SnMnLi2S4 in Pc by DFT-PBE => ΔHf -0.85 eV/atom
Rb2K2AuSb in P-6m2 by r²SCAN+rVV10 => ΔHf -0.41 eV/atom
Ir7Os4Ta5 in P-42m by DFT-PBE => ΔHf -0.45 eV/atom
CoMgCaH5 in P4/nmm by DFT-r2SCAN => ΔHf -0.42 eV/atom
cubic K2SiF6 in Fm-3m by DFT-r2SCAN => ΔHf -3.42 eV/atom; vs lab value: formation enthalpy = -2966 kJ/mol (cubic)
Mn3Co2F10 in C2/m by PBE+U => ΔHf -2.74 eV/atom
AgCs2H3 in P2_1/c by DFT-r2SCAN => ΔHf -0.19 eV/atom
CoO2H in P3m1 by r²SCAN+rVV10 => ΔHf -1.24 eV/atom